SevenNet-l3i5 (machine-learned potential) run on UWN4 (space group P4/mmm), +1% biaxial strain in the (001) plane finished: strain energy E_s = 3.557 meV/atom, ⟨σ_∥⟩ (tension positive) = 5.232 GPa
PET-MAD-S 1.6 (machine-learned potential) run on Ti3MoAl2 (space group No. 65), +1.5% isotropic strain within the (100) plane finished: strain energy E_s = 5.308 meV/atom, ⟨σ_∥⟩ (tension positive) = 3.417 GPa
EAM (force field) run on CuCo2Al3 (space group No. 139), [100], [001] shear strain component = +2.25% finished: strain energy E_s = 1.371 meV/atom, shearing stress = 1.472 GPa
rVV10 run on C4H10N2S4 (space group No. 14), [010], [001] shear strain component = +4.5% finished: strain energy E_s = 1.225 meV/atom, shearing stress = 0.701 GPa
PET-OMat-S (machine-learned potential) run on Pb2MgCdSn2Se6 (space group No. 5), (010)-plane biaxial strain: -1.5%, cell clamped out of plane finished: strain energy E_s = 4.254 meV/atom, ⟨σ_∥⟩ (tension positive) = -1.754 GPa
CHGNet 0.3.0 (machine-learned potential) run on rutile magnesium fluoride, +2% isotropic strain within the (110) plane finished: strain energy E_s = 5.283 meV/atom, ⟨σ_∥⟩ (tension positive) = 3.602 GPa
PBEsol run on PtRhCo8 (space group P4/m), +2% biaxial strain in the (001) plane (remark: doubtful) finished: strain energy E_s = 6.863 meV/atom
PET-OMAD-S+D3(BJ) (machine-learned potential) run on AlAsSiS (space group No. 156), -0.5% isotropic strain within the (0001) plane (remark: doubtful: it relaxed to a cell whose proportions differ from the given one's by over 8%) finished: strain energy E_s = 0.412 meV/atom, ⟨σ_∥⟩ (tension positive) = -0.651 GPa